{"formula": "amorphous InGaZnO4 of low density (5.53 g/cm³)", "case": "In atom (bonded to 5 O; to 6 O without the defect; 3.11 Å from the defect) at interstitial H (charge +1; as a hydroxyl; nearest metals In at 2.6 Å, In at 2.7 Å, Zn at 2.8 Å, Zn at 3.0 Å and In at 3.1 Å)", "xc": "LAK on r2SCAN geometries", "remark": "such values missed their lab check, which had only other elements; a learned potential made the glass", "¹¹⁵In quadrupole coupling C_Q (eQV_zz/h) [MHz]": 244}
{"formula": "a-InGaZnO (In:Ga:Zn = 2:1:1)", "case": "In atom (with a share of the trapped electrons; neighbours O at 2.11, 2.17, 2.20 and 2.21 Å; nearest metal In at 2.86 Å; 3.76 Å from the defect) at an O vacancy holding one H (charge -1; as H on metal; the missing O was bonded to 1 In and 2 Ga; nearest metals Ga at 1.9 Å, In at 2.0 Å, Ga at 2.7 Å, Zn at 3.1 Å and Zn at 3.3 Å)", "xc": "HSE06 on r2SCAN geometries", "remark": "such values missed their lab check, which had only other elements; a learned potential made the glass; it may ionize in a larger cell; metals trap two of the electrons, and in HSE06 such forms are almost never as stable as charge +1; the sign means little, as η is near 1", "¹¹⁵In quadrupole coupling C_Q (eQV_zz/h) [MHz]": 264, "asymmetry parameter η of the electric field gradient tensor": 0.89}
{"formula": "a-InGaZnO (In:Ga:Zn = 3:1:2)", "case": "In atom (bonded to 6 O at 2.13 to 2.33 Å), pristine, quenched model 1", "xc": "DFT (r2SCAN)", "remark": "such values missed their lab check, which had only other elements; a learned potential made the glass", "¹¹⁵In quadrupole coupling C_Q (eQV_zz/h) [MHz]": -193, "asymmetry parameter η of the electric field gradient tensor": 0.14}
{"formula": "a-InGaZnO (In:Ga:Zn = 4:1:1)", "case": "In atom (bonded to 6 O; to 5 O without the defect; 2.76 Å from the defect) at interstitial H (charge -1; as a hydroxyl; nearest metals Ga at 2.4 Å, In at 2.6 Å, In at 2.7 Å, In at 2.8 Å and In at 3.2 Å)", "xc": "DFT (r2SCAN)", "remark": "such values missed their lab check, which had only other elements; a learned potential made the glass; metals trap two of the electrons, and in HSE06 such forms are almost never as stable as charge +1; includes a lasting rearrangement of the glass", "¹¹⁵In quadrupole coupling C_Q (eQV_zz/h) [MHz]": -290, "asymmetry parameter η of the electric field gradient tensor": 0.66}
{"formula": "amorphous In-Ga-Zn oxide (In:Ga:Zn = 5:1:3)", "case": "In atom (bonded to 6 O at 2.11 to 2.32 Å), defect-free, quenched sample 2", "xc": "DFT (r2SCAN)", "remark": "such values missed their lab check, which had only other elements; a learned potential made the glass", "¹¹⁵In quadrupole coupling C_Q (eQV_zz/h) [MHz]": 194, "asymmetry parameter η of the electric field gradient tensor": 0.67}
{"formula": "amorphous In-Ga-Zn oxide (In:Ga:Zn = 10:1:1)", "case": "In atom (bonded to 6 O at 2.08 to 2.36 Å), defect-free, quenched sample 1", "xc": "r2SCAN with semicore states", "remark": "such values missed their lab check, which had only other elements; a learned potential made the glass", "¹¹⁵In quadrupole coupling C_Q (eQV_zz/h) [MHz]": -243}
{"formula": "indium gallium oxide (amorphous, 3 In per 1 Ga)", "case": "In atom (bonded to 6 O; 2.56 Å from the defect) at an O vacancy (charge +2; the missing O was bonded to 4 In and 1 Ga; nearest metals Ga at 2.2 Å, In at 2.2 Å, In at 2.4 Å, In at 2.5 Å and In at 2.6 Å)", "xc": "DFT (r2SCAN)", "remark": "such values missed their lab check, which had only other elements; a learned potential made the glass; includes a lasting rearrangement of the glass", "¹¹⁵In quadrupole coupling C_Q (eQV_zz/h) [MHz]": -203, "asymmetry parameter η of the electric field gradient tensor": 0.51}
{"formula": "a-InGaZnO (In:Ga:Zn = 2:2:1)", "case": "In atom (bonded to 6 O at 2.10 to 2.55 Å), pristine, quenched model 7", "xc": "HSE06 on r2SCAN geometries", "remark": "such values missed their lab check, which had only other elements; a learned potential made the glass; the sign means little, as η is near 1", "¹¹⁵In quadrupole coupling C_Q (eQV_zz/h) [MHz]": -157}